First-principles data

## amorphous TiO2 surface bearing 4.1 OH groups per nm², reaction Hf(OiPr)4 → Hf(OiPr)3* + OiPr* (Hf(OiPr)4 = tetraisopropoxohafnium), 1.46 nm² cell, gas at 10 Pa
transition-state theory on rev-vdW-DF2//r2SCAN+rVV10 results
remark: this method missed its lab check on sticking probabilities; a lower path may exist; one patch of a glass that a learned potential made
log10 of the rate constant of the reaction from the adsorbed state in s⁻¹ (250 °C): 7.3

## amorphous Al2O3 surface bearing 7.2 OH groups per nm², reaction O-H* + InCp → O-In* + CpH (InCp = (cyclopentadienyl)indium), 1.11 nm² cell, gas at 10 Pa
transition-state theory on optB88-vdW//r2SCAN+rVV10 results
remark: not checked against measurements; one patch of a glass that a learned potential made; the slab has a lower form
Arrhenius activation energy of desorption of the gaseous product (250 °C): 0.46 eV
log10 of the rate constant of desorption of the gaseous product in s⁻¹ (250 °C): 11.9

## glassy Ga2O3, O atom (bonded to 3 Ga at 1.85 to 1.89 Å), defect-free, quenched sample 2
HSE06 on r2SCAN geometries results
remark: such values missed their lab check; a learned potential made the glass
quadrupole coupling C_Q of ¹⁷O: 5.58 MHz

## reaction Al(Me-amd)* → Al* + Me-amd* on Al/Ni-terminated NiAl(110), Me-amd: N,N'-dimethylacetamidinate
harmonic transition-state theory on optB88-vdW//rev-vdW-DF2 results
remark: the same calculation in rev-vdW-DF2 missed its lab check on barriers; the saddle has no imaginary mode on a rigid slab; DFT didn't follow the whole path
log10 of the forward rate constant in s⁻¹ (200 °C): -2.3
log10 of the forward rate constant in s⁻¹ (300 °C): -0.1
log10 of the forward rate constant in s⁻¹ (400 °C): 1.5
log10 of the backward rate constant in s⁻¹ (300 °C, per site at unit coverages): 10.1

## thermal ALD of Rh on Rh(211) using Rh(C2H4)2(acac) and HCOOH, doses: 10 Pa for 2 s then 100 Pa for 10 s, with 5 s purges, acac: acetylacetonate
a mean-field microkinetic model on rev-vdW-DF2 (worse than guessing on published processes) results
remark: this model missed its lab check; every site acts as a step edge in the model; the model has no sink for the precursor's carbon, so any that stays limits growth; self-limited growth
net Rh growth per cycle (400 °C): 2.2 atoms/nm²

## gas-phase reaction SiF3(OEt) → SiF3(OH) + C2H4
transition-state theory on r2SCAN-D4//PBE0-D3(BJ) results
remark: not checked against measurements
log10 of the high-pressure rate constant in s⁻¹ (200 °C): -11.7
log10 of the high-pressure rate constant in s⁻¹ (300 °C): -7.3
log10 of the high-pressure rate constant in s⁻¹ (400 °C): -4.1

## BC adsorbate on CoSi2(111), Si-terminated
optB88-vdW//rev-vdW-DF2 results
remark: the same calculation in rev-vdW-DF2 missed its lab check
formation energy (against BH3(g), CH4(g) and H2(g)): 1.69 eV

## (NH2 + H)/AlN(10-10) at full coverage (one NH2 atop each surface Al, one H atop each surface N), band of the Al-N stretch of NH2 bonded to Al (mixed with the motion of the slab's own bonds; 2 modes per cell) at the reacting site before the step N-H* + Hf(NEtMe)4 → N-Hf(NEtMe)3* + HNEtMe, 0.9 nm² cell
rev-vdW-DF2 results
harmonic wavenumber (intensity-weighted mean): 693 cm-1

## gas-phase dissociative electron attachment e⁻ + SiMeCl3 → SiMeCl2⁻ + Cl
CCSD(T)//ωB97X-D3(BJ) results
remark: not checked against measurements
thermochemical threshold energy at 0 K: 2.58 eV

## the gas-phase reaction Ti(N(CH3)2)3Cp → Ti(N(CH3)2)3 + Cp
r2SCAN+rVV10//PBE0-D3(BJ) results
remark: not checked against measurements
reaction enthalpy at 298 K: 340.0 kJ/mol

## reaction Cu(hfac)(vtms)* → Cu(vtms)* + hfac* on Al-terminated θ-CuAl2(001), hfac: hexafluoroacetylacetonate, vtms: vinyltrimethylsilane, SiC5H12
rev-vdW-DF2 results
remark: this method missed its lab check; the barrier may be too low, as DFT didn't follow the whole path; it probably has a faster way to split
activation barrier from the adsorbed reactant: 0.12 eV
energy of the transition state relative to the gas-phase reactant: -3.23 eV

## Al(110) surface carrying 6.7 adsorbed oxygen atoms per nm², with no termination before adsorption, reaction 1/2 O2(g) → O(surface), 0.90 nm² cell
RPBE//r2SCAN+rVV10 results
remark: r2SCAN+rVV10 missed its lab check; a rebuilt layer, which a real surface needn't reach
mean reaction energy (from zero up to this coverage): -4.08 eV
mean reaction energy (from 4.4 per nm² up to this coverage): -4.36 eV

## Al in place of Hf paired with a vacancy of O at the 180° domain wall on (110) in polar orthorhombic (Pca21) Hf0.5Zr0.5O2, with the tetragonal pattern reversed and the polar layers in register, cations ordered in planes that alternate along c, charge +1, defect at (0, 0, 0) and (0.25, -0.25, -0.25) of the non-polar parent's cell, 3-fold O site, one defect per 74 Å² of wall, wall moving with oxygen crossing the cation plane
PBEsol on r2SCAN+rVV10 geometries results
remark: not checked against measurements; depends on the cell's width
barrier for the same area of wall without the defect: 0.256 eV

## amorphous phase of In-Ga-Zn-O with 4:1:1 cation stoichiometry, In atom (bonded to 6 O at 2.05 to 2.27 Å), defect-free, quenched sample 2
r²SCAN results
remark: such values missed their lab check, which had only other elements; a learned potential made the glass
quadrupole coupling C_Q of ¹¹⁵In: -133 MHz
field-gradient asymmetry η: 0.41

## the gas-phase dissociative electron attachment e⁻ + GaH2Et → GaHEt⁻ + H
r2SCAN-D4//ωB97X-D3(BJ) results
remark: not checked against measurements
thermochemical threshold energy at 0 K: 2.30 eV

## dissociative electron capture by gaseous SiH(SiH3)2 to form the SiH3SiH⁻ anion and neutral SiH3
ωB97M-V//ωB97X-D3(BJ) results
remark: not checked against measurements
thermochemical threshold energy at 0 K: 0.93 eV

## 4H-SiC, complex of a Si vacancy and As incorporated on the Si sublattice, 4H polytype, charge -2, spin 1/2, on the quasi-cubic site of Si and the quasi-cubic site of Si, about C1 symmetry, nucleus: C with 3 Si at 1.78 Å, 3.38 Å from the atom with the most spin
r2SCAN on HSE06 geometries results
remark: in a test radical the isotropic part was over 25% off the all-electron value
isotropic ¹³C hyperfine coupling a: 28.5 MHz
axial ¹³C hyperfine coupling b (A∥ = a + 2b): 11.5 MHz

## monoclinic (P21/c) ZrO2 with La on 6.25% of the cation sites and compensating vacancies on 1.56% of the O sites, clamped to the polar phase's (001) plane at +2% biaxial strain, in its own lowest orientation, one quasi-random Zr30La2O63 cell
LDA results
remark: not checked against measurements
shortest edge of the pseudocubic cell: 5.138 Å
middle edge of the pseudocubic cell: 5.142 Å
longest edge of the pseudocubic cell: 5.344 Å

## the gas-phase dissociation AlMe(OtBu) → Al(OtBu) + CH3
r2SCAN-D4//ωB97X-D3(BJ) results
remark: not checked against measurements
bond dissociation energy at 0 K: 1.48 eV

## bare W(110), tetrakis(dimethylamido)molybdenum adsorbed on a full inhibitor layer of bis(dimethylamino)dimethylsilane (bound by SiMe2(NMe2)2 → SiC4H12N* + C2H6N*; 1.3 per nm²), less one molecule per cell,, 1.48 nm² cell
transition-state theory on r2SCAN+rVV10 results
remark: not checked against measurements; the inhibitors move aside, over an unknown barrier; with estimated vibrations
Arrhenius activation energy of molecular desorption (250 °C): 3.28 eV
log10 of the prefactor of molecular desorption in s⁻¹ (250 °C): 23.1
log10 of the rate constant of molecular desorption in s⁻¹ (150 °C): -16.0
log10 of the rate constant of molecular desorption in s⁻¹ (250 °C): -8.5
log10 of the rate constant of molecular desorption in s⁻¹ (350 °C): -3.4

## adlayer of TiCp on Si-terminated C54-TiSi2(111), 1.36 nm² cell
r2SCAN+rVV10//rev-vdW-DF2 results
remark: not checked against measurements; lies above a mixture of thinner and denser layers in rev-vdW-DF2
mean formation energy per adsorbate (3.7 per nm², against Ti(s), CH4(g) and H2(g)): 4.32 eV

## AlH2(CH2CHCH2) adsorbed on Al/Ir-terminated IrAl(110)
optB88-vdW//rev-vdW-DF2 results
remark: the same calculation in rev-vdW-DF2 missed its lab check on binding energies; a bond is so stretched that an adsorbate may be little more than its pieces
harmonic free energy of adsorption at 10 Pa (200 °C): -2.24 eV
harmonic free energy of adsorption at 10 Pa (300 °C): -1.98 eV
harmonic free energy of adsorption at 10 Pa (400 °C): -1.72 eV

## vacant Si site near the interface between a pseudomorphic Si0.75Ge0.25 layer and its Si(001) substrate, 2.1 Å into the Si0.75Ge0.25 from interface 1, at a site bonded to 4 Si
r²SCAN results
remark: one site in one model; shallow levels aren't counted; a nearby site is lower; a lower state of another sort isn't counted
stable charge with the Fermi level at the VBM of Si0.75Ge0.25: 0.00 e
stable charge with the Fermi level at the CBM of Si0.75Ge0.25: -2 e

## Ga-doped m-ZrO2 (P21/c), 6.25 cat% Ga, with 1.56% compensating O vacancies, clamped to the polar phase's (111) plane at +2% biaxial strain, in its own lowest orientation, one quasi-random Zr30Ga2O63 cell
LDA results
remark: not checked against measurements
shortest edge of the pseudocubic cell: 4.920 Å
middle edge of the pseudocubic cell: 5.076 Å
longest edge of the pseudocubic cell: 5.263 Å

## an isolated pair of neutral Kr and Sn atoms, lowest electronic state found, spin-unrestricted
scalar-relativistic MP2 results
remark: unlike r2SCAN's
net number of unpaired spins (0.5 Å apart): 2

## WO2I2 adsorbate on the silicon-terminated (112) face of tetragonal-phase WSi2
detailed balance with unit sticking on r2SCAN+rVV10//rev-vdW-DF2 results
remark: the same calculation in rev-vdW-DF2 missed its lab check on binding energies; the surface itself rearranges; some starts fell apart, so it may be short-lived
log10 of the desorption rate constant in s⁻¹ (200 °C): -17.8
log10 of the desorption rate constant in s⁻¹ (300 °C): -11.5
log10 of the desorption rate constant in s⁻¹ (400 °C): -7.1

## Si-terminated TiSi(210) slab with TiCl2 adsorbed (bulk axes b < c < a)
r2SCAN+rVV10//rev-vdW-DF2 results
remark: the same calculation in rev-vdW-DF2 missed its lab check
formation energy (against Ti(s), HCl(g) and H2(g)): -4.18 eV

## amorphous SiO2 with 4.1 OH per nm², reaction O-H* + Ru(EtCp)2 → O-Ru(EtCp)* + EtCpH (Ru(EtCp)2 = bis(ethylcyclopentadienyl)ruthenium) at a full inhibitor layer of pivalic acid (bound by tBuCOOH + OH* → C5H9O2* + H2O; 2.8 per nm²), less one molecule per cell,, 1.45 nm² cell, gas at 10 Pa
transition-state theory on HSE06-D3(BJ)//r2SCAN+rVV10 results
remark: not checked against measurements; one patch of a glass that a learned potential made; the separated products may be too high; the slab has a lower form; with estimated vibrations
Arrhenius activation energy of desorption of the gaseous product (250 °C): 1.12 eV
log10 of the rate constant of desorption of the gaseous product in s⁻¹ (250 °C): 7.0

## transition structure for formation of AlH(CH3)Cl and SiHCl2CH3 via gas-phase ligand exchange of Al(CH3)2Cl with SiH2Cl2, singlet path
ωB97X-D3(BJ) results
Al-C distance (breaking bond): 2.06 Å
Al-C Mayer bond order (breaking bond): 0.64
Si-H distance (breaking bond): 1.60 Å
Si-H Mayer bond order (breaking bond): 0.52
Al-H distance (forming bond): 1.69 Å
Al-H Mayer bond order (forming bond): 0.40

## one excess Sn atom in hydrogenated a-SiN at 20 at.% H, charge +1, Fermi level at mid-gap, mean over cells' lowest sites
HSE06 on r2SCAN geometries results
remark: not checked against measurements; the glass is a bond-switching model; the guest binds to a flaw of the glass in some cells
solution energy (against a free Sn atom): -0.66 eV

## Zn-Zr co-doped wurtzite AlN with 8.33% Zn and 8.33% Zr on the cation sites, (0001) film at +3% biaxial strain, one quasi-random Al40Zn4Zr4N48 cell
PBEsol results
remark: not checked against measurements
lattice constant a: 3.267 Å
lattice constant c: 4.885 Å

## cleavage of the Al(NH2)–Cl bond in gas-phase AlCl(NH2)
ωB97M-V//ωB97X-D3(BJ) results
remark: not checked against measurements
bond dissociation energy at 0 K: 3.16 eV